Computed values

Formula; Functional; Remark; Result
gas-phase reaction YCp2(NEtMe) → YCp2 + NEtMe; CCSD(T)//PBE0-D3(BJ); "not checked against measurements; the program warned about an electronic state"; bond strength as the dissociation enthalpy at T = 298 K 360.5 kJ/mol
the gas-phase reaction WF5(NHtBu) → WF5 + NHtBu; PBE0-D3(BJ); not checked against measurements; "bond strength as the dissociation enthalpy at T = 298 K 311.0 kJ/mol; ΔS(298 K, 1 bar) for the reaction 211 J/(mol K)"